[r2SCAN+SOC] BaPd2Au (space group R-3m), (10-10) surface, 8.0 Å film: D(E) averaged from about 0.2 eV below to about 0.2 eV above E_F = 0.433 states/eV per atom
[r2SCAN] monoclinic Tl₂PbI₄ (space group C2/m): calculated E_g (direct) = 2.490 eV